Formula	Space group	System	Functional	Computed energy band gap [eV]	experiment
orthorhombic CdAg2SiS2Se2	Fmm2, orthorhombic	-	PBEsol+SOC	0.4	-
monoclinic molybdenum diarsenide	C2/m, monoclinic	biaxially strained by -1.6% in the (001) plane	HISS	0.0	unstrained MoAs2 (C2/m): band gap 0 eV (a metal, no gap)
tetragonal AlNiRuNb	I-4m2, tetragonal	-	r²SCAN	0.0	-
trigonal Ti2Hf2O	P-3m1, trigonal	-	TPSS	0.0	-
BaY2O4	Fd-3m	+2.25% biaxial strain in the (110) plane, other dimensions held	revM11	9.6	-
trigonal La3Te2S	P-3m1, trigonal	under 6 GPa	DFT-LDA	0.0	-
orthorhombic SrNiGeZn2	Cmcm, orthorhombic	-	HSE	0.0	-
tetragonal GaFe7	I4/mmm, tetragonal	biaxially strained by +3% in the (110) plane	GGA-PBEsol	0.0	-
rhombohedral HgPb3Se3Te	R3m, rhombohedral	-	r2SCAN+rVV10	0.5	-
monoclinic Cd2Zn2OTe3	C2, monoclinic	-	GGA-PBEsol	0.0	-
clinosafflorite (cobalt diarsenide)	-	+1% strain applied along the [010] axis	r²SCAN	0.2	unstrained CoAs2 (P21/c): band gap 0.35 eV (thermal gap, approximate)
monoclinic SnThLi2Se4	P2/m, monoclinic	biaxially strained by -1% in the (001) plane	GGA-PBEsol	0.6	-
PbSnSSe	R3m	+1.6% biaxial strain in the (0001) plane	SCAN	0.0	-
B3As2Sb	I-4m2	+1% biaxial strain in the (001) plane	evGW0@r2SCAN	1.4	-
Tl2HgSiSe4	I-42m	+3.6% shear strain between [110] and [001]	DFT-LDA	0.4	-
trigonal Hf2N2S	P-3m1, trigonal	-	HSE	1.7	-